DFT results

Formula; Space group; Case; Theory; Remark; Result; experiment
InGa3PAs3; R3m; neutral P-on-Ga antisite (site 2 of 3), 32-atom cell, from the pure elements; HSE06; doubtful: it includes the strain energy of another functional's geometry; formation enthalpy 2.91 eV; -
AgPt4(10-11) slab; R-3m; 9.5 Å film; r²SCAN+D3(BJ)-ATM; doubtful: it includes the strain energy of another functional's geometry; γ_surf 2.05 J/m^2; -
BaBi4Cl2O6; I4/mmm; chlorine-site sulfur (S_Cl), 1 in 4; rVV10; -; substitutional energy 1.53 eV; -
AlO4W; I41/a; -; r2SCAN; -; "unit-cell parameter a 9.104 angstrom; lattice parameter c 5.875 angstrom; density 7.497 g/cm³; ⟨dNN⟩ 1.915 angstrom; mean interatomic distance between aluminum and its 6 nearest neighbouring atoms 1.926 angstrom"; AlO4W (C2/m): density = 7.69 g/cm³ (single crystal)
MoAl5; C2/c; Sr substituting for Mo, 1 in 6; LDA; doubtful: it includes the strain energy of another functional's geometry; substitutional energy 3.60 eV; -
AlLaO6Y2; R3; -; PBEsol; -; "average ε∞ 4.512; isotropically averaged refractive index n(λ → ∞) 2.124; Δn (ne − no) -0.123"; -
Li2Se4SnSr(1 0 0) slab; I-42m; 7.0 Å film; r²SCAN+SOC; -; conduction band minimum below the vacuum level 3.91 eV; -
N2Si(1 1 0) slab; Pa-3; 4.7 Å film; HSE06; -; computed minimum direct energy gap 1.275 eV; -
Sc4PAsBi2; P2/m; -; mBEEF; -; mean density of states in a window of roughly ±0.4 eV centred on EF 0.269 states/eV per atom; -
Mn3PtNi4; C2/m; -; PBEsol; -; "density 10.37 g/cm³; ⟨dNN⟩ 2.474 angstrom; mean interatomic distance between manganese and its 12 nearest neighbouring atoms 2.565 angstrom"; -
Ag2Al4Cu; R3m; -; r²SCAN+rVV10; -; mean density of states in a window of roughly ±0.4 eV centred on EF 0.314 states/eV per atom; -
AgCoH6K2; P-3m1; neutral potassium self-interstitial (K_i), 30-atom cell; r2SCAN; -; max. displacement of host atoms 1.154 angstrom; -
Al2As2In4P3Sb; R3; -; PBEsol; -; volume per atom 25.8 A^3/atom; -
CuSiAsS; R3m; (11-20) surface, 5.6 Å film; PET-OMAD-S (machine-learned potential); -; γ_surf 0.62 J/m^2; -
At6Rb2Te; I4/m; -; WC; doubtful: it includes the strain energy of another functional's geometry; formation energy from the elements -0.80 eV per atom; -
Sc6Fe3Zn3B2C; C2/m; -; r2SCAN; -; "density 4.632 g/cm³; ⟨dNN⟩ 2.248 angstrom; unit-cell parameter a 9.897 angstrom; unit cell dimension b 6.558 angstrom; lattice parameter c 7.529 angstrom; conventional unit cell angle β 101.9 deg"; -
FeGa2Ni5(1 0 0) slab; I4/mmm; 5.5 Å film; r2SCAN; -; "mean density of states in a window of roughly ±0.2 eV centred on EF 0.679 states/eV per atom; spin polarization near the Fermi level -52.07 %; largest atomic spin magnetic moment 3.356 μ_B"; -
CuSn2; -; (001)-oriented film, about 12 Å thick, with In for the outermost Sn; HSE12; -; computed electronic band gap 0.00 eV; -
ordered Hf0.5Zr0.5N(11-20) slab; P63/mmc; 7.9 Å film; HSE06; -; vacuum work function 3.40 eV; -
AlAu2Zn2; P2/c; aluminum-site silicon (Si_Al), 1 in 6; SevenNet-0 (machine-learned potential); doubtful; substitutional energy 0.91 eV; -
CaRhO3; Cmcm; -; PBEsol; -; magnetic moment 0.19 μB per atom; -
ordered Mg0.5Cd0.5Te; Cm; cadmium-site zinc (Zn_Cd) (site 1 of 2), 1 in 12; HSE06; -; substitutional energy 0.04 eV; -
ordered Ga0.25Al0.75As; Cm; neutral antisite aluminum on the arsenic sublattice (Al_As) (site 1 of 8), 32-atom cell, from the pure elements; PBEsol; doubtful; formation enthalpy 3.34 eV; -
HfTiPt2Se8; C2; sheet, 2 layers; HISS; -; computed minimum direct energy gap 1.609 eV; -